{"formula": "layer of H adatoms on Sc-terminated ScSi(010)", "case": "axes c < a < b, 10.3 H atoms/nm²", "xc": "RPBE on rescaled rev-vdW-DF2 geometries", "remark": "the same calculation in rev-vdW-DF2 missed its lab check on pure metals", "Ē_ads per H atom (½ H2(g) reference, negative = exothermic) [eV]": 0.01}
{"formula": "layer of atomic H on the Rh(100) surface", "case": "10.4 H atoms/nm²", "xc": "rev-vdW-DF2", "remark": "this method missed its lab check on pure metals", "Ē_ads per H atom (½ H2(g) reference, negative = exothermic) [eV]": -0.51}